We ran PBEsol on HSE06 geometries on the Nb_Hf-F_i associate in monoclinic hafnium dioxide (charge -2, spin 1, about C1 symmetry, nucleus: Nb with 7 O at 2.07 to 2.33 Å, part of the defect and with the most spin) and found that its site spin magnetisation (Voronoi-cell integration) is 1.304 electrons.